Calculated properties

orthorhombic BaSi2 (Pnma, No. 62), uniaxial ε_[010] = -3%, ε⊥ = 0 by r2SCAN (remark: doubtful) => static εr 17.0
zincblende MgSe, ε_biax = +2.4% in the (111) plane, all other strains zero by PBEsol => static εr 7.6